Calculated properties

monoclinic Ti10O19 [C2/m], (110) surface plane / DFT-r2SCAN / γ_surf 0.74 J/m²
Ag2TeO3 [P21/c], (010) surface / DFT-r2SCAN / γ_surf 0.38 J/m²
trigonal Pd2Te3Se [P-3m1], (0001) surface plane / DFT-r2SCAN / γ_surf 0.17 J/m²
tetragonal Ag16Mg7SnGe8Se32 [P-4], (201) surface plane / DFT-r2SCAN / γ_surf 0.31 J/m²
orthorhombic Pb3ZrTi2O9 [Pmm2], (001) surface plane / DFT-r2SCAN (remark: may be polar) / γ_surf 1.38 J/m²
trigonal Ga23Si2As12P11 [P3m1], (01-13) surface plane / DFT-r2SCAN (remark: may be polar) / γ_surf 0.88 J/m²
tetragonal Hg2CdZnS4 [I-42m], (110) surface plane / DFT-r2SCAN / γ_surf 0.37 J/m²
tetragonal NdCo9Si4 [I4/mcm], (101) surface plane / DFT-r2SCAN / γ_surf 2.25 J/m²
tetragonal CsLaRh4Si4 [P4/mmm], (001) surface plane / DFT-r2SCAN / γ_surf 0.34 J/m²
monoclinic Mg3Rh2Cu2CdSb4 [Pm], (101) surface plane / r2SCAN+rVV10 / γ_surf 0.78 J/m²
orthorhombic TiTa3Pt8 [Amm2], (001) surface plane / DFT-r2SCAN / γ_surf 1.92 J/m²
orthorhombic gallium monoxide (GaO) [Pbca], (010) surface plane / DFT-r2SCAN / γ_surf 1.08 J/m²
Mo2Tc2C3 [P-6m2], (0001) surface / DFT-r2SCAN / γ_surf 3.29 J/m²
rhombohedral La3AsSe3 [R3c], (02-21) surface plane / DFT-r2SCAN / γ_surf 0.75 J/m²
trigonal AgTe [P-3m1], (11-20) surface plane / r2SCAN+D4 / γ_surf 0.18 J/m²
orthorhombic YCoAl [Imma], (301) surface plane / DFT-r2SCAN / γ_surf 1.36 J/m²
monoclinic TlLu7Ge4O20 [Pc], (010) surface plane / DFT-r2SCAN / γ_surf 1.34 J/m²
cubic Y2Po2O7 [Fd-3m], (111) surface plane / DFT-r2SCAN (remark: perhaps lowered by a distortion) / γ_surf 0.68 J/m²
trigonal Ti3Ga2N2 [P-3m1], (0001) surface plane / DFT-r2SCAN / γ_surf 1.32 J/m²
orthorhombic In3AlO6 [Pna21], (120) surface plane / DFT-r2SCAN / γ_surf 1.35 J/m²
orthorhombic YHf2ZrN5 [Cmcm], (132) surface plane / DFT-r2SCAN / γ_surf 1.80 J/m²
La3SbN2 [Cmcm], (010) surface / DFT-r2SCAN / γ_surf 0.42 J/m²
ZnIn2SnN4 [Pmn21], (230) surface / r2SCAN+rVV10 / γ_surf 1.68 J/m²
hexagonal Ba2La3Pd9P7 [P-6], (11-21) surface plane / r2SCAN+rVV10 / γ_surf 1.11 J/m²
orthorhombic Hf3GaN [Cmcm], (010) surface plane / DFT-r2SCAN / γ_surf 2.23 J/m²
monoclinic Na2LuBiTe4 [P2/c], (121) surface plane / r2SCAN+rVV10 / γ_surf 0.39 J/m²
monoclinic Ti4Os5Ge [C2/m], (20-1) surface plane / DFT-r2SCAN / γ_surf 3.08 J/m²
orthorhombic dimanganese boride [Fddd], (131) surface plane / DFT-r2SCAN / γ_surf 2.73 J/m²
monoclinic K2Ge2SiO7 [P21], (101) surface plane / DFT-r2SCAN / γ_surf 0.71 J/m²
CaCeV2O8 [I-4m2], (100) surface / DFT-r2SCAN / γ_surf 0.51 J/m²
Hf10Ga7 [P-31m], (10-10) surface / DFT-r2SCAN / γ_surf 1.86 J/m²
cubic KNa2SbSe3 [P213], (110) surface plane / r2SCAN+rVV10 / γ_surf 0.35 J/m²